DFT results

Formula  Space group  System  Method  Result
GaYTe₂H₂  Pmm2  -  DFT (PBEsol)  density of states within about 0.2 eV of the Fermi level 0.199 states/eV per atom
AuPt  P6̄m2  under uniaxial strain of +1% in the [0001] direction, other dimensions fixed  MS2  density of states within about 0.2 eV of the Fermi level 0.502 states/eV per atom; mean Fermi velocity 7.396 10⁵ m/s; energy relative to the unstrained cell 1.552 meV/atom; uniaxial stress, positive in tension 2.993 GPa
Sb₂AlP₂As  P3m1  -  DFT (PBE)  density of states within about 0.2 eV of the Fermi level 0.081 states/eV per atom
Co₂Rh  P3̄m1  -  PBE+rVV10L  density of states within about 0.2 eV of the Fermi level 1.049 states/eV per atom; spin polarisation near the Fermi level -8.45 %; largest spin moment on one atom 1.672 μB